First-principles data

Ti4PdS8 [I-4m2, tetragonal], neutral Pd on the Ti site (Pd_Ti), 26-atom cell, from the pure elements; HSE06 (remark: doubtful: it includes the strain energy of another functional's geometry); formation energy 3.70 eV
Mg2OS [Pmmn], neutral H interstitial, 32-atom cell, from the pure elements; PET-OMat-S+D3(BJ) (machine-learned potential); formation energy 2.24 eV
ordered W0.75Mo0.25S1.75Se0.25 [Pm, monoclinic], neutral native W interstitial (W_i), 24-atom cell, from the pure elements; r2SCAN+rVV10 (remark: doubtful: the cells may differ in a second way, such as a distortion that only some of them made, so their differences needn't come from the stated change); formation energy 3.94 eV
Ta2Sn3SSe9 [P3m1, trigonal], neutral Ta-site vacancy (V_Ta) (site 1 of 2), 45-atom cell, from the pure elements; r2SCAN+D3(BJ); formation energy 3.32 eV
WMoRu4Ir2 [Amm2], neutral Ru-on-Ir antisite, 32-atom cell, from the pure elements; r2SCAN-L (remark: doubtful: it includes the strain energy of another functional's geometry); formation energy 0.53 eV
Ca2PtNi3 [R-3m], neutral N interstitial, 24-atom cell, from the pure elements; r2SCAN; formation energy -0.74 eV
GeSi4C [Imm2, orthorhombic], neutral C on the Si site (C_Si) (next to 1 Ge and 3 Si), 30-atom cell, from the pure elements; PBEsol; formation energy 1.09 eV
Mg2Pt6B [P4/mmm, tetragonal], neutral Mg-site vacancy (V_Mg), 36-atom cell, from the pure elements; PBEsol; formation energy 3.75 eV